DFT results

Within r2SCAN, Y2OS2 (space group P2_1/c) is found to have an average atomic basin volume of yttrium from Bader analysis of 13.8 Å³, an average atomic basin volume of oxygen from Bader analysis of 13.4 Å³ and an average atomic basin volume of sulfur from Bader analysis of 27.8 Å³.